Simulation summary

We ran DFT (LDA) on ordered InP0.25As0.5Sb0.25 (P-42m) and found that its Voigt–Reuss–Hill shear modulus is 26.72 GPa, its Young's modulus (Voigt–Reuss–Hill average) is 69.64 GPa, its second-order elastic constant C11 is 82.91 GPa, its second-order elastic constant C12 is 46.90 GPa, its second-order elastic constant C13 is 47.10 GPa and its second-order elastic constant C33 is 82.19 GPa.
When Gd3ScO (Pm-3m) (-1.2% biaxial strain in the (001) plane) is calculated with DFT-PBEsol (remark: not the ground state), the D_calc is 7.968 g/cm3, the mean distance to the closest neighbouring atom is 2.593 angstrom, the shortest Gd nearest-neighbour distance is 2.384 angstrom, the maximum first-shell bond length around gadolinium is 2.441 angstrom and the out-of-plane strain normal to (001) is 1.127 %.
When Sb3Se2 (R-3m) is calculated with hybrid DFT (HSE06), the average volume per atom is 27.8 Å³/atom.
We ran CHGNet 0.3.0 (machine-learned potential) on ilmenite-type LiNbO3 (R-3) (-1% biaxial strain in the (11-20) plane) and found that its lowest optical-branch frequency at the BZ center (negative for an imaginary mode) is 130.8 cm⁻¹.
We ran PET-OMat-S (machine-learned potential) on Ga3BP3Sb (Amm2) and found that its formation energy per atom is -0.20 eV atom⁻¹.
We ran LAK on Mg4NbPN6 (Cm) (remark: doubtful: it includes the strain energy of another functional's geometry) and found that its formation energy per atom is -1.17 eV atom⁻¹.
When SrZrO3 (Pnma) (+2% biaxial strain in the (001) plane, other dimensions held) is calculated with evGW0@r²SCAN, the theoretical direct band gap is 5.508 eV.
When Ta2WRu2 (I4mm) is calculated with DFT (r2SCAN), the D_calc is 15.65 g/cm3, the mean distance to the closest neighbouring atom is 2.712 angstrom, the a-axis length is 3.183 angstrom, the lattice parameter c is 15.67 angstrom and the ⟨d⟩ from the Ru site to its 8 NNs is 2.748 angstrom.
We ran vdW-DF on ordered Ni2Sn0.5Si0.5O4 (F-43m) (at 2 GPa) and found that its net magnetic moment μ is 0.57 μ_B/atom.
We ran hybrid DFT (HSE06) on La2AgZn3 (P-6m2) and found that its theoretical Eg is 0.00 eV.
We ran DFT-PBEsol on weberite-type La3TaO7 (Cmcm) (-3% uniaxial strain along [010], other dimensions held) (remark: without LO-TO splitting) and found that its highest phonon wavenumber at q = 0 (without LO–TO splitting) is 837 cm⁻¹.
We ran DFT-PBEsol on TiNiIrSn (I-4m2) (on the lattice of TiIrRhSn) and found that its theoretical Eg is 0.00 eV.